DFT results

Compound; Space group; System; Theory; Remark; Result
Br3 Cl3 Cs2 Ga2; Fmm2, no. 42; (110) surface, thickness t = 7.5 Å; GGA-PBEsol; -; "average nearest-neighbour interatomic distance 2.560 Å; separation of the film's two opposite outermost atomic planes 8.172 Å; shortest interatomic distance 2.209 Å"
Co1 Ir2; C2/c, no. 15; (001) surface, thickness t = 8.6 Å; GGA-PBEsol; -; "average nearest-neighbour interatomic distance 2.570 Å; separation of the film's two opposite outermost atomic planes 6.431 Å; shortest interatomic distance 2.560 Å"
PtNiSi2; Pmn21; (100) surface, 3.5 Å film; GGA-PBEsol; -; "average nearest-neighbour interatomic distance 2.241 Å; separation of the film's two opposite outermost atomic planes 1.804 Å; shortest interatomic distance 2.197 Å"
Pb6S5Se; P-3m1; (10-10) surface, 7.3 Å film; GGA-PBEsol; -; "average nearest-neighbour interatomic distance 2.719 Å; separation of the film's two opposite outermost atomic planes 6.247 Å; shortest interatomic distance 2.684 Å"
Cd2 Mg1 Te4 Zn1; Cm, no. 8; (010) surface, thickness t = 6.9 Å; GGA-PBE; -; "average nearest-neighbour interatomic distance 2.727 Å; separation of the film's two opposite outermost atomic planes 5.091 Å; shortest interatomic distance 2.614 Å"
Hf1 N2 Ti1; P4/nmm, no. 129; (100) surface, thickness t = 7.8 Å; GGA-PBE; -; "average nearest-neighbour interatomic distance 2.093 Å; separation of the film's two opposite outermost atomic planes 6.219 Å; shortest interatomic distance 2.019 Å"
Au1 Co1 Fe2; Pmmm, no. 47; (110) surface, thickness t = 6.4 Å; GGA-PBEsol; -; "average nearest-neighbour interatomic distance 2.430 Å; separation of the film's two opposite outermost atomic planes 4.432 Å; shortest interatomic distance 2.323 Å"
Ca1 Cd1 Pb1; P6̄2m, no. 189; (101̄0) surface, thickness t = 20.0 Å; GGA-PBEsol; -; "average nearest-neighbour interatomic distance 3.065 Å; separation of the film's two opposite outermost atomic planes 18.69 Å; shortest interatomic distance 2.936 Å"
Co3 Cu1 Ni1; Imm2, no. 44; (010) surface, thickness t = 5.3 Å; GGA-PBE; -; "average nearest-neighbour interatomic distance 2.432 Å; separation of the film's two opposite outermost atomic planes 3.550 Å; shortest interatomic distance 2.379 Å"
tantalum(V) oxide; C2/m, no. 12; (001) surface, thickness t = 3.4 Å; DFT-LDA; -; "average nearest-neighbour interatomic distance 1.937 Å; separation of the film's two opposite outermost atomic planes 2.464 Å; shortest interatomic distance 1.907 Å"
Cs2 Li1 S4 V1; Fddd, no. 70; (100) surface, thickness t = 5.8 Å; GGA-PBEsol; -; "average nearest-neighbour interatomic distance 2.463 Å; separation of the film's two opposite outermost atomic planes 7.177 Å; shortest interatomic distance 2.072 Å"
RbAu; Pm-3m; (110) surface, 14.8 Å film; GGA-PBE; -; "average nearest-neighbour interatomic distance 3.590 Å; separation of the film's two opposite outermost atomic planes 11.81 Å; shortest interatomic distance 3.573 Å"
Cd1 Pb1 Te2; R3̄m, no. 166; (112̄0) surface, thickness t = 6.6 Å; GGA-PBEsol; -; "average nearest-neighbour interatomic distance 2.916 Å; separation of the film's two opposite outermost atomic planes 4.566 Å; shortest interatomic distance 2.803 Å"
Mo3 O12 W1; P1, no. 1; -; GGA-PBEsol; doubtful; average nearest-neighbour interatomic distance 1.767 Å
ZrOS; P213; (001) surface, 8.5 Å film; GGA-PBEsol; -; "average nearest-neighbour interatomic distance 2.155 Å; separation of the film's two opposite outermost atomic planes 6.973 Å; shortest interatomic distance 1.898 Å"
C14 zirconium dialuminide; -; (101̄0) surface, thickness t = 4.6 Å; GGA-PBE; -; "average nearest-neighbour interatomic distance 2.728 Å; separation of the film's two opposite outermost atomic planes 3.365 Å; shortest interatomic distance 2.519 Å"
monoclinic InGaO3; C2/m; (001) surface, 5.9 Å film; GGA-PBEsol; -; "average nearest-neighbour interatomic distance 1.889 Å; separation of the film's two opposite outermost atomic planes 4.902 Å; shortest interatomic distance 1.811 Å"
Hf1 Pt3 S3 Se1 Te4; -; atomically thin sheet; GGA-PBEsol; -; "average nearest-neighbour interatomic distance 2.504 Å; thickness excluding van der Waals radii 3.229 Å; a 3.720 Å; lattice parameter b 12.79 Å; mean bond length at the Se site for 3-fold coordination 2.520 Å; mean bond length at the Te site for 3-fold coordination 2.724 Å"
As2 Sn1 Te2 Ti1; Imm2, no. 44; (100) surface, thickness t = 3.6 Å; GGA-PBE; -; "average nearest-neighbour interatomic distance 2.587 Å; separation of the film's two opposite outermost atomic planes 3.469 Å; shortest interatomic distance 2.377 Å"
AuCuSn8; C222; (100) surface, 6.4 Å film; GGA-PBEsol; -; "average nearest-neighbour interatomic distance 2.627 Å; separation of the film's two opposite outermost atomic planes 4.644 Å; shortest interatomic distance 2.560 Å"
Bi1 Na6 Sb1; P6̄m2, no. 187; (112̄0) surface, thickness t = 10.7 Å; GGA-PBEsol; -; "average nearest-neighbour interatomic distance 3.084 Å; separation of the film's two opposite outermost atomic planes 8.516 Å; shortest interatomic distance 2.962 Å"
Al2 Ga2 N3 P1; Fmm2, no. 42; (110) surface, thickness t = 11.9 Å; GGA-PBE; -; "average nearest-neighbour interatomic distance 1.947 Å; separation of the film's two opposite outermost atomic planes 11.07 Å; shortest interatomic distance 1.802 Å"
Mo1 O5 W1; Amm2, no. 38; (010) surface, thickness t = 9.3 Å; GGA-PBEsol; -; "average nearest-neighbour interatomic distance 1.862 Å; separation of the film's two opposite outermost atomic planes 8.326 Å; shortest interatomic distance 1.802 Å"
Ge1 Ni2 Si1; Pmc2₁, no. 26; (010) surface, thickness t = 5.7 Å; GGA-PBE; -; "average nearest-neighbour interatomic distance 2.282 Å; separation of the film's two opposite outermost atomic planes 4.185 Å; shortest interatomic distance 2.239 Å"
Al3 As3 Ga2 P2; R3m, no. 160; (112̄0) surface, thickness t = 7.9 Å; GGA-PBEsol; -; "average nearest-neighbour interatomic distance 2.386 Å; separation of the film's two opposite outermost atomic planes 6.598 Å; shortest interatomic distance 2.325 Å"
Bi3 Ca2 K5; I4/mmm, no. 139; (100) surface, thickness t = 5.7 Å; GGA-PBE; -; "average nearest-neighbour interatomic distance 3.428 Å; separation of the film's two opposite outermost atomic planes 8.521 Å; shortest interatomic distance 3.186 Å"
Sn4SeS3; Pm; sheet, 2 layers; rev-vdW-DF2; -; "average nearest-neighbour interatomic distance 2.661 Å; thickness excluding van der Waals radii 19.89 Å; average layer spacing d_avg 11.38 Å"
HfTa2Nb2C5; Cm; (010) surface, 8.9 Å film; GGA-PBEsol; -; "average nearest-neighbour interatomic distance 2.140 Å; separation of the film's two opposite outermost atomic planes 6.804 Å; shortest interatomic distance 2.043 Å"
Ir1 Pd2 Rh1; C2/m, no. 12; (010) surface, thickness t = 8.1 Å; GGA-PBEsol; -; "average nearest-neighbour interatomic distance 2.602 Å; separation of the film's two opposite outermost atomic planes 6.840 Å; shortest interatomic distance 2.520 Å"
As1 Br1 Zn2; R3m, no. 160; atomically thin sheet, 3L; PBE+D3(BJ); -; "average nearest-neighbour interatomic distance 2.443 Å; thickness excluding van der Waals radii 17.21 Å; average layer spacing d_avg 6.795 Å"
Al1 Ga1 P1 Sb1; P3m1, no. 156; (112̄0) surface, thickness t = 6.2 Å; GGA-PBE; -; "average nearest-neighbour interatomic distance 2.438 Å; separation of the film's two opposite outermost atomic planes 4.936 Å; shortest interatomic distance 2.331 Å"
GaAlN2; -; (11-20) film, about 8 Å thick, with In for the outermost Ga; GGA-PBEsol; -; "average nearest-neighbour interatomic distance 1.884 Å; thickness excluding van der Waals radii 6.599 Å; distance from a substituted site to the nearest host atom in the film 2.070 Å"